DFT results

1. Zn7SSe6 (Imm2, no. 44): PBEsol lattice constant a 3.961 Å, lattice constant b 27.73 Å, lattice constant c 5.594 Å, density 5.209 g/cm³, mean distance to the nearest neighbour 2.407 Å
2. InGaN2 (P3m1), +0.75% biaxial strain in the (0001) plane: LDA lattice constant a 3.349 Å, lattice constant c 5.435 Å, density 6.685 g/cm³, mean distance to the nearest neighbour 1.982 Å, shortest distance from In to its first shell of neighbours 2.092 Å, longest distance from In to its first shell of neighbours 2.156 Å